At the HSE06 on r2SCAN geometries level, Al-site-doped AlSb (F-43m) with 5.4×10²⁰ Be atoms per cm³ (3.12% of that sublattice) (periodic dopant array, charge state q = 0, cell fixed to the undoped r2SCAN+rVV10 lattice, no SOC) (remark: this method missed its lab check) shows a calculated doping-induced band gap change between the host-like band edges of -0.036 eV.